Calculated properties

Formula & Space group & Functional & Result \\
\hline
Pr4N2Te3 & Pnma & r2SCAN+rVV10 & electrons per atom (filled shells, Te 5p) 4.6; band centre from the valence band top (filled shells, Te 5p) -2.39 eV \\
orthorhombic Zr3SiO & Cmcm & DFT (r2SCAN) & electrons per atom (filled shells, Zr 4d) 3.0; band centre from the Fermi level (filled shells, Zr 4d) -2.26 eV; electrons per atom (filled shells, Si 3p) 3.0; band centre from the Fermi level (filled shells, Si 3p) -3.02 eV; electrons per atom (filled shells, O 2p) 4.8; band centre from the Fermi level (filled shells, O 2p) -6.92 eV \\
tetragonal Ba2LaIrO6 & P42/m & DFT (r2SCAN) & electrons per atom (filled shells, Ir 5d) 6.2; band centre from the valence band top (filled shells, Ir 5d) -4.46 eV; electrons per atom (filled shells, O 2p) 4.9; band centre from the valence band top (filled shells, O 2p) -3.26 eV \\
triclinic Cs2Hg2F7 & P-1 & DFT (r2SCAN) & electrons per atom (filled shells, Cs 5p) 6.0; band centre from the valence band top (filled shells, Cs 5p) -5.61 eV; electrons per atom (filled shells, Hg 5d) 9.7; band centre from the valence band top (filled shells, Hg 5d) -4.74 eV; electrons per atom (filled shells, F 2p) 5.7; band centre from the valence band top (filled shells, F 2p) -2.44 eV \\
tetragonal LaPdSi3 & I4mm & DFT (r2SCAN) & electrons per atom (filled shells, La 5d) 2.2; band centre from the Fermi level (filled shells, La 5d) -3.42 eV; electrons per atom (filled shells, La 4f) 0.2; band centre from the Fermi level (filled shells, La 4f) -1.88 eV; electrons per atom (filled shells, Pd 4d) 9.2; band centre from the Fermi level (filled shells, Pd 4d) -4.55 eV \\
tetragonal Ag2BeSiS4 & I-4 & DFT (r2SCAN) & electrons per atom (filled shells, Ag 4d) 9.9; band centre from the valence band top (filled shells, Ag 4d) -2.85 eV; electrons per atom (filled shells, Si 3p) 2.2; electrons per atom (filled shells, S 3p) 4.7; band centre from the valence band top (filled shells, S 3p) -3.22 eV \\
triclinic C11H14N4O2 & P1 & r2SCAN+rVV10 & electrons per atom (filled shells, N 2p) 3.4; band centre from the valence band top (filled shells, N 2p) -4.31 eV \\
rhombohedral Na4Sc3VSe8 & R-3m & DFT (r2SCAN) & electrons per atom (filled shells, Sc 3d) 1.6; electrons per atom (filled shells, V 3d) 3.5; band centre from the valence band top (filled shells, V 3d) -1.44 eV; electrons per atom (filled shells, Se 4p) 4.9; band centre from the valence band top (filled shells, Se 4p) -2.21 eV \\
Ca3CdCl8 & R-3m & r2SCAN+rVV10 & electrons per atom (filled shells, Cd 4d) 10; band centre from the valence band top (filled shells, Cd 4d) -6.36 eV; electrons per atom (filled shells, Cl 3p) 5.7; band centre from the valence band top (filled shells, Cl 3p) -1.27 eV \\
triclinic C24H32N6NiO12 & P-1 & r2SCAN+rVV10 & electrons per atom (filled shells, N 2p) 3.5; band centre from the valence band top (filled shells, N 2p) -5.97 eV; electrons per atom (filled shells, H 1s) 0.6; band centre from the valence band top (filled shells, H 1s) -6.44 eV; electrons per atom (filled shells, Ni 3d) 8.3; band centre from the valence band top (filled shells, Ni 3d) -1.44 eV \\
Li2Mg3Pt2Ga & P-4m2 & DFT (r2SCAN) & electrons per atom (filled shells, Pt 5d) 9.4; band centre from the Fermi level (filled shells, Pt 5d) -3.48 eV; electrons per atom (filled shells, Ga 4s) 1.4; band centre from the Fermi level (filled shells, Ga 4s) -6.72 eV; electrons per atom (filled shells, Ga 4p) 3.0; band centre from the Fermi level (filled shells, Ga 4p) -3.09 eV \\
LaPt4In & F-43m & DFT (r2SCAN) & electrons per atom (filled shells, La 5d) 2.3; band centre from the Fermi level (filled shells, La 5d) -3.67 eV; electrons per atom (filled shells, La 4f) 0.3; band centre from the Fermi level (filled shells, La 4f) -2.29 eV; electrons per atom (filled shells, Pt 5d) 8.9; band centre from the Fermi level (filled shells, Pt 5d) -3.42 eV \\
hexagonal ScPdPt & P63/mmc & DFT (r2SCAN) & electrons per atom (filled shells, Sc 3d) 1.7; band centre from the Fermi level (filled shells, Sc 3d) -3.06 eV; electrons per atom (filled shells, Pd 4d) 9.3; band centre from the Fermi level (filled shells, Pd 4d) -3.50 eV; electrons per atom (filled shells, Pt 5d) 9.0; band centre from the Fermi level (filled shells, Pt 5d) -3.35 eV \\
monoclinic Zr8Bi2S & C2/m & DFT (r2SCAN) & electrons per atom (filled shells, S 3p) 4.5; band centre from the Fermi level (filled shells, S 3p) -5.76 eV \\
orthorhombic CaGaSb & Pnma & r2SCAN+rVV10 & electrons per atom (filled shells, Sb 5p) 4.0; band centre from the valence band top (filled shells, Sb 5p) -2.89 eV \\
cubic DyCu4In & F-43m & DFT (r2SCAN) & electrons per atom (filled shells, Dy 5d) 2.5; band centre from the Fermi level (filled shells, Dy 5d) -3.12 eV; electrons per atom (filled shells, Cu 3d) 9.7; band centre from the Fermi level (filled shells, Cu 3d) -3.20 eV; electrons per atom (filled shells, In 5s) 1.2; band centre from the Fermi level (filled shells, In 5s) -6.30 eV \\